First-principles data

Calculations on interstitial oxygen in polar orthorhombic HfO2 [Pca21] (ground-state configuration in each charge state) with DD-r2SCAN (remark: not checked against measurements) yield a lowest of the three principal elastic dipole components, charge -2, Fermi level pinned to the VBM (positive = lattice dilation) of 2.7 eV, a middle of the three eigenvalues of the elastic dipole P, charge state q = -2, Fermi level pinned at the VBM, P > 0 for expansion of 9.7 eV and a P1 in the -2 charge state for EF = Ev (elastic dipole principal values ordered P1 ≥ P2 ≥ P3, positive for dilatation of the crystal) of 21.1 eV.
With r²SCAN, we obtain for a copper-on-zinc substitution in B4 ZnO (ground-state configuration in each charge state) (remark: not checked against measurements) a lowest of the three principal elastic dipole components, charge +1, Fermi level pinned to the VBM (positive = lattice dilation) of -0.5 eV, a middle of the three eigenvalues of the elastic dipole P, charge state q = +1, Fermi level pinned at the VBM, P > 0 for expansion of -0.5 eV and a P1 in the +1 charge state for EF = Ev (elastic dipole principal values ordered P1 ≥ P2 ≥ P3, positive for dilatation of the crystal) of 1.4 eV.
Calculations on a potassium interstitial in wurtzite AlN [P63mc] (lowest-energy state along the hop path) with HSE06 (remark: depends on the cell's size; a rival form or path lies close; not checked against measurements) yield a lowest of the three principal elastic dipole components, charge +1, Fermi level pinned to the VBM (positive = lattice dilation) of 13.6 eV, a middle of the three eigenvalues of the elastic dipole P, charge state q = +1, Fermi level pinned at the VBM, P > 0 for expansion of 13.6 eV and a P1 in the +1 charge state for EF = Ev (elastic dipole principal values ordered P1 ≥ P2 ≥ P3, positive for dilatation of the crystal) of 44.7 eV.
With DD-r2SCAN, we obtain for a complex of a hydrogen interstitial and an oxygen vacancy in ordered Hf0.5Zr0.5O2 [Pc] (alloy with ordered site occupancies, energetically preferred defect structure taken separately for each charge) (remark: the supercell may bias an open shell's anisotropy; not checked against measurements) a lowest of the three principal elastic dipole components, charge -2, Fermi level pinned to the VBM (positive = lattice dilation) of -4.0 eV, a middle of the three eigenvalues of the elastic dipole P, charge state q = -2, Fermi level pinned at the VBM, P > 0 for expansion of 2.5 eV and a P1 in the -2 charge state for EF = Ev (elastic dipole principal values ordered P1 ≥ P2 ≥ P3, positive for dilatation of the crystal) of 12.1 eV.
Calculations on a tin-on-gallium substitution in beta-Ga2O3 (ground-state configuration in each charge state) with HSE06 (remark: not checked against measurements) yield a lowest of the three principal elastic dipole components, charge +1, Fermi level pinned to the VBM (positive = lattice dilation) of 5.8 eV, a middle of the three eigenvalues of the elastic dipole P, charge state q = +1, Fermi level pinned at the VBM, P > 0 for expansion of 7.4 eV and a P1 in the +1 charge state for EF = Ev (elastic dipole principal values ordered P1 ≥ P2 ≥ P3, positive for dilatation of the crystal) of 8.2 eV.
With DD-r2SCAN, we obtain for a complex of a carbon vacancy and a phosphorus-on-carbon substitution in 4H-SiC (ground-state configuration in each charge state) (remark: not checked against measurements) a lowest of the three principal elastic dipole components, charge +1, Fermi level pinned to the VBM (positive = lattice dilation) of 4.6 eV, a middle of the three eigenvalues of the elastic dipole P, charge state q = +1, Fermi level pinned at the VBM, P > 0 for expansion of 5.1 eV and a P1 in the +1 charge state for EF = Ev (elastic dipole principal values ordered P1 ≥ P2 ≥ P3, positive for dilatation of the crystal) of 31.2 eV.
Calculations on interstitial Ru in diamond cubic Si [Fd-3m] (in its lowest form at each charge) with HSE06 (remark: the spin is unsure) yield a lowest of the three principal elastic dipole components, charge +1, Fermi level pinned to the VBM (positive = lattice dilation) of 0.4 eV, a middle of the three eigenvalues of the elastic dipole P, charge state q = +1, Fermi level pinned at the VBM, P > 0 for expansion of 0.4 eV and a P1 in the +1 charge state for EF = Ev (elastic dipole principal values ordered P1 ≥ P2 ≥ P3, positive for dilatation of the crystal) of 3.9 eV.
With r²SCAN, we obtain for a complex of a boron-on-gallium substitution and an arsenic-on-nitrogen substitution in wurtzite GaN [P63mc] (ground-state configuration in each charge state) (remark: not checked against measurements) a lowest of the three principal elastic dipole components, charge +2, Fermi level pinned to the VBM (positive = lattice dilation) of 2.9 eV, a middle of the three eigenvalues of the elastic dipole P, charge state q = +2, Fermi level pinned at the VBM, P > 0 for expansion of 9.0 eV and a P1 in the +2 charge state for EF = Ev (elastic dipole principal values ordered P1 ≥ P2 ≥ P3, positive for dilatation of the crystal) of 18.7 eV.
With DD-r2SCAN, we obtain for a vacancy of Si in β-Si3N4 [P63/m] (in its lowest form at each charge) (remark: the supercell may bias an open shell's anisotropy; not checked against measurements) a lowest of the three principal elastic dipole components, charge -1, Fermi level pinned to the VBM (positive = lattice dilation) of -10.6 eV, a middle of the three eigenvalues of the elastic dipole P, charge state q = -1, Fermi level pinned at the VBM, P > 0 for expansion of 0.7 eV and a P1 in the -1 charge state for EF = Ev (elastic dipole principal values ordered P1 ≥ P2 ≥ P3, positive for dilatation of the crystal) of 3.6 eV.
With DD-r2SCAN, we obtain for a silicon-on-gallium substitution in InGaZnO4 [P2/m] (cations ordered, energetically most favourable configuration at each charge) (remark: not checked against measurements) a lowest of the three principal elastic dipole components, charge +1, Fermi level pinned to the VBM (positive = lattice dilation) of -8.3 eV, a middle of the three eigenvalues of the elastic dipole P, charge state q = +1, Fermi level pinned at the VBM, P > 0 for expansion of -4.3 eV and a P1 in the +1 charge state for EF = Ev (elastic dipole principal values ordered P1 ≥ P2 ≥ P3, positive for dilatation of the crystal) of 4.2 eV.
With RPBE, we obtain for a magnesium-vacancy complex in hcp Co (lowest-energy state along the hop path) (remark: a rival form or path lies close; this method missed its lab check) a lowest eigenvalue of the elastic dipole tensor (positive for lattice expansion) of 0.3 eV, an intermediate eigenvalue of the elastic dipole tensor (positive for lattice expansion) of 2.1 eV and a P1 (elastic dipole principal values ordered P1 ≥ P2 ≥ P3, positive for dilatation of the crystal) of 6.3 eV.
Calculations on interstitial H next to interstitial O in alpha-quartz SiO2 [P3221] (in its lowest form at each charge) with r²SCAN (remark: not checked against measurements) yield a lowest of the three principal elastic dipole components, charge +1, Fermi level pinned to the VBM (positive = lattice dilation) of 0.8 eV, a middle of the three eigenvalues of the elastic dipole P, charge state q = +1, Fermi level pinned at the VBM, P > 0 for expansion of 2.6 eV and a P1 in the +1 charge state for EF = Ev (elastic dipole principal values ordered P1 ≥ P2 ≥ P3, positive for dilatation of the crystal) of 5.1 eV.
Calculations on a complex of a magnesium vacancy and a nickel-on-magnesium substitution in MgO [Fm-3m] (lowest-energy state along the hop path) with r²SCAN (remark: a rival form or path lies close; the supercell may bias an open shell's anisotropy; not checked against measurements) yield a lowest of the three principal elastic dipole components, charge -2, Fermi level pinned to the VBM (positive = lattice dilation) of 3.2 eV, a middle of the three eigenvalues of the elastic dipole P, charge state q = -2, Fermi level pinned at the VBM, P > 0 for expansion of 3.9 eV and a P1 in the -2 charge state for EF = Ev (elastic dipole principal values ordered P1 ≥ P2 ≥ P3, positive for dilatation of the crystal) of 3.9 eV.
With HSE06, we obtain for Co on Zr's site in monoclinic ZrO2 [P21/c] (in its lowest form at each charge) (remark: the supercell may bias an open shell's anisotropy; not checked against measurements) a lowest of the three principal elastic dipole components, charge -2, Fermi level pinned to the VBM (positive = lattice dilation) of -2.9 eV, a middle of the three eigenvalues of the elastic dipole P, charge state q = -2, Fermi level pinned at the VBM, P > 0 for expansion of -1.5 eV and a P1 in the -2 charge state for EF = Ev (elastic dipole principal values ordered P1 ≥ P2 ≥ P3, positive for dilatation of the crystal) of 6.7 eV.
With DD-r2SCAN, we obtain for a complex of a hydrogen interstitial and a nitrogen-on-oxygen substitution in anatase (TiO2) (ground-state configuration in each charge state) (remark: not checked against measurements) a lowest eigenvalue of the elastic dipole tensor in charge state 0 (positive for lattice expansion) of 1.5 eV, a second-largest principal component of the elastic dipole tensor for charge state 0 (positive if the defect expands the lattice) of 3.2 eV and an elastic dipole tensor, max. principal value (q = 0, > 0 for expansion) of 5.4 eV.
Calculations on a nickel-on-aluminum substitution in sapphire (Al2O3) (ground-state configuration in each charge state) with r²SCAN (remark: not checked against measurements) yield a lowest of the three principal elastic dipole components, charge +1, Fermi level pinned to the VBM (positive = lattice dilation) of -2.6 eV, a middle of the three eigenvalues of the elastic dipole P, charge state q = +1, Fermi level pinned at the VBM, P > 0 for expansion of -2.6 eV and a P1 in the +1 charge state for EF = Ev (elastic dipole principal values ordered P1 ≥ P2 ≥ P3, positive for dilatation of the crystal) of 5.4 eV.
With PBEsol, we obtain for interstitial H in rutile GeO2 [P42/mnm] (in the lowest form on its migration path) (remark: not checked against measurements) a lowest of the three principal elastic dipole components, charge +1, Fermi level pinned to the VBM (positive = lattice dilation) of -2.1 eV, a middle of the three eigenvalues of the elastic dipole P, charge state q = +1, Fermi level pinned at the VBM, P > 0 for expansion of 3.8 eV and a P1 in the +1 charge state for EF = Ev (elastic dipole principal values ordered P1 ≥ P2 ≥ P3, positive for dilatation of the crystal) of 10.4 eV.
With r²SCAN, we obtain for a complex of magnesium at a substitutional site and boron at a substitutional site in diamond (C) (ground-state configuration in each charge state) a lowest eigenvalue of the elastic dipole tensor in charge state 0 (positive for lattice expansion) of 26.5 eV, a second-largest principal component of the elastic dipole tensor for charge state 0 (positive if the defect expands the lattice) of 29.3 eV and an elastic dipole tensor, max. principal value (q = 0, > 0 for expansion) of 37.6 eV.
With DD-r2SCAN, we obtain for a copper-on-lanthanum substitution in hexagonal La2O3 (ground-state configuration in each charge state) (remark: not checked against measurements) a lowest of the three principal elastic dipole components, charge -2, Fermi level pinned to the VBM (positive = lattice dilation) of 3.4 eV, a middle of the three eigenvalues of the elastic dipole P, charge state q = -2, Fermi level pinned at the VBM, P > 0 for expansion of 5.1 eV and a P1 in the -2 charge state for EF = Ev (elastic dipole principal values ordered P1 ≥ P2 ≥ P3, positive for dilatation of the crystal) of 5.9 eV.
With PBEsol, we obtain for a germanium-on-silicon substitution in C54-TiSi2 (remark: not checked against measurements) a lowest eigenvalue of the elastic dipole tensor (positive for lattice expansion) of 2.2 eV, an intermediate eigenvalue of the elastic dipole tensor (positive for lattice expansion) of 2.3 eV and a P1 (elastic dipole principal values ordered P1 ≥ P2 ≥ P3, positive for dilatation of the crystal) of 2.6 eV.
With PBEsol, we obtain for a hydrogen interstitial in WC-type TaN (lowest-energy state along the hop path) (remark: not checked against measurements) a lowest eigenvalue of the elastic dipole tensor (positive for lattice expansion) of 0.8 eV, an intermediate eigenvalue of the elastic dipole tensor (positive for lattice expansion) of 7.1 eV and a P1 (elastic dipole principal values ordered P1 ≥ P2 ≥ P3, positive for dilatation of the crystal) of 7.1 eV.
With HSE06, we obtain for a zinc-on-copper substitution in Cu2O [Pn-3m] (ground-state configuration in each charge state) (remark: not checked against measurements) a lowest of the three principal elastic dipole components, charge +1, Fermi level pinned to the VBM (positive = lattice dilation) of 1.7 eV, a middle of the three eigenvalues of the elastic dipole P, charge state q = +1, Fermi level pinned at the VBM, P > 0 for expansion of 1.7 eV and a P1 in the +1 charge state for EF = Ev (elastic dipole principal values ordered P1 ≥ P2 ≥ P3, positive for dilatation of the crystal) of 2.9 eV.